Simulation summary

Calculations on a vacant Se site in marcasite-type iron diselenide (at the chemical potential limit most favorable to the defect) with r2SCAN with HSE06 band edges yield a ΔHf (EF = E_VBM + Eg/2) of 3.12 eV.
With r2SCAN with HSE06 band edges, we obtain for a native O interstitial in Sc2Sr3O6 in #139 (at the chemical potential limit most favorable to the defect) (remark: further charges may be stable) a ΔHf (EF = E_VBM + Eg/2) of -0.64 eV.
Calculations on a vacant Ag site in AlHg2AgS4 in #121 (at the chemical potential limit most favorable to the defect) with r2SCAN with HSE06 band edges (remark: further charges may be stable) yield a ΔHf (EF = E_VBM + Eg/2) of 0.45 eV.
Calculations on N on O's site in Hg2(AsO4)F in C2/c (site 8f at 0.2 0.34 0.68, in equilibrium with the phases into which the crystal would decompose) with r2SCAN with HSE06 band edges yield a ΔHf (EF = E_VBM + Eg/2) of 4.51 eV.
Calculations on Cl incorporated on the O sublattice in PtO2N2 in #166 (assuming phase equilibrium with the bulk decomposition products) with r2SCAN+rVV10 with HSE06 band edges (remark: further charges may be stable) yield a ΔHf (EF = E_VBM + Eg/2) of 1.99 eV.
With r2SCAN with HSE06 band edges, we obtain for Ga incorporated on the Ge sublattice in AlTlGeS3 in #11 (at the chemical potential limit most favorable to the defect) a ΔHf (EF = E_VBM + Eg/2) of 0.70 eV.
Calculations on a vacant Li site in α-trilithium hexafluoroaluminate (4a position (0.13, 0.65, 0.49), optimal growth conditions for forming this defect) with r2SCAN with HSE06 band edges (remark: further charges may be stable) yield a ΔHf (EF = E_VBM + Eg/2) of -1.63 eV.
Calculations on an Y antisite on the Sc site in ScYSe3 in #12 (2d position, fractional coordinates 0, 0.5, 0.5, optimal growth conditions for forming this defect) with r2SCAN+rVV10 with HSE06 band edges yield a ΔHf (EF = E_VBM + Eg/2) of -0.05 eV.